Calculated properties

Formula	Symmetry	Case	Functional	Remark	Electron effective mass [m₀]
defect stannite zinc indium selenide	I-42m	-	GLLB-SC	-	0.14
ordered In0.25Ga0.375Al0.375N	Pm	-2% biaxial strain in the (001) plane	r²SCAN	-	0.22
Ba2SnTiO6	Amm2	-	PBE	-	0.43
ordered Sc0.875Al0.125N	Fmm2	-	PBEsol	-	0.40
ordered Mo0.75W0.25Se2	Pmm2	+1.5% biaxial strain in the (010) plane	PBE+D3(BJ)	doubtful	0.85
ordered Sn0.75Ge0.25S2	-	2D sheet, +2% uniaxial strain along a shortest lattice vector	PBE	-	0.41
PdTe2	-	sheet	PBEsol	doubtful	1.27
In2Ga2P3As	Pm	on the lattice of In2Al2P3As	PBEsol	doubtful: the gap is so narrow that the bands may be inverted	0.05